{"compound": "FePtSn6Sr2", "space_group": "Amm2, No. 38", "method": "BEEF-vdW", "DOS near E_F (about ±0.4 eV) [states/eV per atom]": 0.585, "SrFeSn3–SrPtSn3 mixing energy (I4mm endmembers as reference) [meV/atom]": 5.106}
{"compound": "Bi2Te3", "system": "neutral V_Bi defect (6-fold site) in a sheet, 30-site supercell, μ_Bi at the Bi-rich limit", "method": "MS1", "remark": "doubtful: it includes the strain energy of another functional's geometry", "E_form [eV]": 1.98}
{"compound": "Sc3PdGa5", "space_group": "P-62m", "system": "Pb substituting for Ga (12-fold site), 6.67% Pb", "method": "r²SCAN", "DOS near E_F (about ±0.4 eV) [states/eV per atom]": 0.308}
{"compound": "Co4Ge3Nb4Si", "space_group": "P-43m, No. 215", "method": "OFR2", "NbCoGe–NbCoSi mixing energy (F-43m endmembers as reference) [meV/atom]": 0.196}
{"compound": "Ca2MgCu4", "space_group": "I4/mcm", "system": "(101) surface, 6.0 Å film", "method": "PBEsol", "specific surface energy [J/m2]": 0.96}
{"compound": "RuIr6Ga", "space_group": "P4/mmm", "system": "neutral Ru vacancy, 32-atom cell, from the pure elements", "method": "MS1", "remark": "doubtful: it includes the strain energy of another functional's geometry", "E_form [eV]": 3.27}
{"compound": "AgAl3Ba2Zn4", "space_group": "P-4m2, No. 115", "method": "PBEsol", "DOS near E_F (about ±0.4 eV) [states/eV per atom]": 0.533}
{"compound": "AlInPSb (0 1 0)", "space_group": "Cc, No. 9", "system": "d_slab = 12.7 Å", "method": "r²SCAN", "specific surface energy [J/m2]": 0.65}
{"compound": "NiSc6Zn5", "space_group": "Cmmm, No. 65", "method": "r²SCAN", "volume [Å^3/atom]": 18.0}
{"compound": "Ba5InSi2", "space_group": "I4/mcm, No. 140", "system": "neutral V_In defect, 32 atoms/cell", "method": "MS1", "DOS near E_F (about ±0.4 eV) [states/eV per atom]": 0.697}
{"compound": "CoNi7Pd3Pt", "space_group": "Pmm2, No. 25", "method": "r²SCAN", "remark": "doubtful: the cell isn't fully relaxed", "DOS near E_F (about ±0.4 eV) [states/eV per atom]": 1.114, "spin polarisation near the Fermi level [%]": -73.03, "maximum site-projected spin moment [Bohr magnetons]": 2.164}
{"compound": "Ca2FN", "space_group": "Fd-3m, No. 227", "method": "PET-MAD-S 1.6 (machine-learned potential)", "lowest optical phonon frequency at Γ (imaginary shown as negative) [cm^-1]": 121.8}
{"compound": "Fe13SnGe2", "space_group": "P4/mmm", "method": "r²SCAN", "total magnetic moment per atom [μB/atom]": 2.10}
{"compound": "BiRu8SbY6", "space_group": "P2/m, No. 10", "method": "r²SCAN", "DOS near E_F (about ±0.4 eV) [states/eV per atom]": 0.561, "Y3Ru4Sb–Y3Ru4Bi mixing energy (R-3m endmembers as reference) [meV/atom]": 0.187}
{"compound": "C2Nb2V (0 0 1)", "space_group": "C2/m, No. 12", "system": "d_slab = 22.1 Å", "method": "HSE06", "DOS near E_F (about ±0.2 eV) [states/eV per atom]": 0.335}
{"compound": "GaMnPd2", "system": "(100)-oriented film, thickness ≈ 8 Å, indexed as {110} in the underlying tetragonal cell, In substituted for the outermost Ga", "method": "PBEsol", "remark": "doubtful", "spin polarisation near the Fermi level [%]": -13.69}
{"compound": "Ag2P2O7", "space_group": "C2/m", "system": "neutral O vacancy (site 2 of 3), 33-atom cell, from the pure elements", "method": "r²SCAN", "E_form [eV]": 2.87}
{"compound": "HgZn3S3Te", "space_group": "P3m1", "method": "PBEsol", "elastic stiffness c44 [GPa]": 20.23, "ν_VRH": 0.334, "longitudinal wave velocity of the polycrystalline aggregate [km/s]": 4.085, "aggregate shear-wave velocity V_S [km/s]": 2.038, "θ_D from the mean sound velocity [K]": 240.1}
{"compound": "Al3InN6Sc2", "space_group": "P-3m1, No. 164", "system": "Ge_Al defect (site 2 of 2), 1/12 substitution", "method": "N12", "substitution energy [eV]": 3.27}
{"compound": "Pb3SeSn3Te5", "space_group": "P2/m, No. 10", "method": "HISS", "computed minimum direct band gap [eV]": 0.221}
{"compound": "CrCu2S4Sn", "space_group": "P-42m, No. 111", "method": "r²SCAN", "volume [Å^3/atom]": 20.2}
{"compound": "AuHS", "space_group": "Aem2, No. 39", "system": "nanosheet, 1-layer", "method": "optB88-vdW", "valence band maximum below the vacuum level [eV]": 4.89}
{"compound": "Au5Ta", "space_group": "C2/m, No. 12", "method": "EAM (force field)", "remark": "doubtful: it relaxed to a cell whose proportions differ from the given one's by over 8%; without LO-TO splitting", "ω_max(Γ) [cm^-1]": 126}
{"compound": "C4HfMoZr2 (11-20)", "space_group": "R3m, No. 160", "system": "d_slab = 6.5 Å", "method": "BLYP", "DOS near E_F (about ±0.2 eV) [states/eV per atom]": 0.402}
{"compound": "V", "space_group": "Im-3m", "system": "Lu substituting for V, 1 in 32", "method": "HSE06", "substitution energy [eV]": 1.94}
{"compound": "HgMg2Te5Zn2", "space_group": "Imm2, No. 44", "system": "neutral Hg_i defect, 30 atoms/cell", "method": "HSE06", "computed largest energy gap near the Fermi level [eV]": 1.425, "computed ε(lowest unoccupied) − ε(highest occupied) [eV]": 1.425}
{"compound": "alpha′-CoFe", "system": "Nb_Co defect, 1/16 substitution", "method": "r²SCAN", "lattice constant a [Å]": 2.859, "average bond length at the dopant site (8 nearest neighbors) [Å]": 2.544, "relative variation of the volume per atom [%]": 2.213}
{"compound": "O7PbTi3", "space_group": "P2_1/m, No. 11", "method": "evGW0@PBEsol", "computed bandgap [eV]": 4.42}
{"compound": "In2SSe2", "system": "nanosheet", "method": "LDA", "computed largest energy gap near the Fermi level [eV]": 1.434, "computed ε(lowest unoccupied) − ε(highest occupied) [eV]": 1.434}
{"compound": "Li2Sb", "space_group": "P-62c, No. 190", "system": "Ga_Sb defect (11-fold site), 1/12 substitution", "method": "r²SCAN", "lattice constant a [Å]": 7.897, "c-axis lattice parameter [Å]": 6.630, "average bond length at the dopant site (11 nearest neighbors) [Å]": 3.000, "relative variation of the volume per atom [%]": -0.234}
{"compound": "MoS2Te2Zr", "space_group": "Cm, No. 8", "method": "r²SCAN+D3(BJ)", "volume [Å^3/atom]": 23.6}
{"compound": "BiI6K2Rb", "space_group": "R3, No. 146", "system": "Sr_K defect (site 1 of 2), 1/8 substitution", "method": "r²SCAN+D4", "total spin moment per cell [Bohr magnetons]": 1, "maximum site-projected spin moment [Bohr magnetons]": 0.171}